Calculated properties

Calculations on an In atom (neighbours O at 2.12, 2.16, 2.18, 2.22 and 2.33 Å; nearest metal Ga at 2.97 Å; 5.89 Å from the defect) at an O vacancy (charge +1; the missing O was bonded to 1 Ga and 2 Zn; nearest metals Ga at 1.8 Å, Zn at 1.9 Å, Zn at 2.2 Å, Zn at 3.2 Å and Zn at 3.5 Å) in amorphous InGaZnO4 of low density (5.53 g/cm³) with HSE06 on r2SCAN geometries (remark: a learned potential made the glass; this form is never the stable one in HSE06) yield an integrated s spin density within the atom's PAW sphere of 0.027 electrons, a spin-up minus spin-down p occupancy of the atom's PAW sphere of 0.024 electrons and a d component of the site-projected spin magnetisation (PAW sphere) of 0.014 electrons.